compound & space group & case & experiment & theory & remark & result \\
\hline
CdGeTeO6 & P312 & - & - & TASK & - & hole mass (harmonic mean over directions) 1.212 m_e \\
C16H30Si2 & P-1 & 1 GPa & - & r2SCAN+D3(BJ) & doubtful: two programs disagree under rVV10 & hole mass (harmonic mean over directions) 2.640 m_e \\
NaSrSbCl6 & P312 & at the lattice parameters of NaCaSbCl6 & - & HSE06 & - & theoretical band gap 4.25 eV \\
HfNb2TiO8 & P2/m & - & - & PBEsol & doubtful & reflectance at 589 nm 8.785 %; refractive index at 589 nm 1.842; extinction coefficient at 589 nm 0.034; refractive index at 193 nm 2.067; extinction coefficient at 193 nm 0.830 \\
RuAl2 & Cmcm & - & - & r2SCAN+SOC & - & density of states within about 0.2 eV of the Fermi level 0.326 states/eV per atom; energy relative to the Fddd structure 84.66 meV/atom \\
CdZn2HgSe3Te & Cm & Cm order with 67% unlike pairs & - & HSE06 & - & theoretical band gap 1.14 eV \\
Ta3Mo4 & I4/mmm & - & - & r²SCAN & - & density of states within about 0.2 eV of the Fermi level 0.533 states/eV per atom \\
MnPtCu2 & P4/mmm & - & - & LDA & - & bulk modulus 199 GPa \\
Nd2FeNiO6 & P4/mmm & - & - & PBEsol & - & density of states within about 0.2 eV of the Fermi level 1.851 states/eV per atom; spin polarisation near the Fermi level 65.52 %; largest spin moment on one atom 2.938 μB \\
Sn4S5Te3 & P3m1 & +2% uniaxial strain along [1-100] & - & rev-vdW-DF2 & - & density of states within about 0.4 eV of the Fermi level 0.351 states/eV per atom; energy relative to the unstrained cell 1.618 meV/atom; uniaxial stress, positive in tension 1.092 GPa \\
C18H12ClN3O3 & P-1 & 8 GPa & - & DSH & - & theoretical band gap 3.54 eV \\
CaAsS3 & R-3 & - & - & r2SCAN+D3(BJ) & - & volume 24.7 Å³/atom \\
BaSrPd2Rh4In8 & P2/m & - & - & r²SCAN & - & density of states within about 0.4 eV of the Fermi level 0.489 states/eV per atom \\
V2Ru & P-3m1 & - & - & r²SCAN & - & elastic constant C33 379.0 GPa; elastic constant C44 142.2 GPa; Poisson's ratio (Hill average) 0.302; longitudinal speed of sound in a polycrystal 6.920 km/s; transverse speed of sound in a polycrystal 3.683 km/s; elastic Debye temperature 518.6 K \\
Cd2Hg3Te5 & R3m & - & - & PET-MAD-S 1.6+D3(BJ) (machine-learned potential) & - & shear modulus (Hill average) 9.19 GPa; Young's modulus (Hill average) 25.65 GPa; elastic constant C11 58.75 GPa; elastic constant C12 34.16 GPa; elastic constant C13 29.39 GPa; elastic constant C33 64.70 GPa \\
CuGeSiP3 & P1 & Cm chemical order, 71% hetero-pairs & - & r²SCAN & - & volume 18.4 Å³/atom \\
WSn2PtTe8 & P3m1 & - & - & vdW-DF2 & - & density of states within about 0.4 eV of the Fermi level 0.664 states/eV per atom \\
Ti2Se3Te & P-6m2 & +1.2% strain applied along the [0001] axis & - & rSCAN & - & density of states within about 0.4 eV of the Fermi level 0.553 states/eV per atom \\
Ni2Ge (dinickel germanide) & P-62m & biaxially strained by -2% in the (0001) plane & - & r²SCAN & - & lattice constant a 6.350 Å; lattice constant c 3.024 Å; density 8.961 g/cm³; mean distance to the nearest neighbour 2.352 Å; shortest distance from Ge to its first shell of neighbours 2.310 Å; longest distance from Ge to its first shell of neighbours 2.490 Å \\
Hf3GeO8 & Cmmm & - & - & evGW0@r2SCAN & - & theoretical band gap 2.86 eV \\
Ag3AlGa2S6 & P31c & - & - & SG4 & doubtful & mean electron effective mass 0.35 m_e \\
Cu2MnCl4 & I-4 & - & - & SCAN & - & mean electron effective mass 0.36 m_e \\
C18F12 & C2/c & - & - & r2SCAN+D3(BJ) & - & formation energy -0.74 eV/atom \\
K2AlGaSe4 & P1 & - & - & HSE12s & - & theoretical band gap 3.59 eV \\
WMn2Zn & P4/mmm & - & - & HSE06 & doubtful & elastic constant C44 91.59 GPa; Poisson's ratio (Hill average) 0.218; longitudinal speed of sound in a polycrystal 4.613 km/s; transverse speed of sound in a polycrystal 2.771 km/s; elastic Debye temperature 366.8 K \\
Mg3Cu2Zn & Cmmm & - & - & PET-OMAD-S (machine-learned potential) & - & lowest optical phonon at the zone centre (negative if imaginary) 20.68 cm⁻¹ \\
Ti2Ta5 & R-3m & - & - & HSE06 & - & theoretical band gap 0.00 eV \\
V2FeCo3 & C2 & - & - & PBEsol & - & net magnetic moment 0.55 μB/atom \\
AgCu3Zn4 & P4/mmm & +1.5% uniaxial strain along [001] & - & r²SCAN & doubtful: the k-mesh, or the interpolation on it, may be too coarse & shortest distance from Ag to its first shell of neighbours 2.676 Å; mean transverse strain -0.657 % \\
HfVO4 & C2/m & biaxially strained by +0.8% in the (001) plane & - & PBEsol & doubtful: the gap is so narrow that the bands may be inverted & hole mass (harmonic mean over directions) 4.670 m_e \\
FeCoSe3 & Cmc21 & - & - & LDA & doubtful & density of states within about 0.2 eV of the Fermi level 0.593 states/eV per atom \\
high-temperature V3O5 & C2/c & at 7.5 GPa & V3O5 (semiconducting low-temperature phase, P2/c) at ambient pressure: optical gap 0.62 eV (single crystal, 296 K, direct-transition plot, approximate, reflectance) & r²SCAN & - & theoretical band gap 0.00 eV \\